DFT results

PBEsol predicts that a (100)-oriented PtK₂H₄ surface (I4/mmm, tetragonal) (14.2 Å thick) has a specific surface energy of 0.25 J/m^2. PET-OMAD-S (machine-learned potential) gives the (100) surface of TiTa2W3 (P2/m) (8.4 Å film) a specific surface energy of 3.25 J/m^2. PBE predicts that the (11-20) surface of CaGeSi (R3m) (5.9 Å film) has a specific surface energy of 0.83 J/m^2. PBEsol gives a (110)-oriented ordered InTe₀.₅S₀.₅ surface (Pmn2₁, orthorhombic) (7.8 Å thick) a specific surface energy of 0.24 J/m^2.